Simulation summary

With BEEF-vdW, we obtain for Rh6VTi5 (Immm) a theoretical band-gap energy of 0.00 eV.

With hybrid DFT (HSE06), we obtain for the (001) surface of BaAg2GeS4 (I222) (15.9 Å film) a theoretical band-gap energy of 2.10 eV. When bulk BaAg2GeS4 (tetragonal, I-42m) is measured, the band gap is 2.02 eV.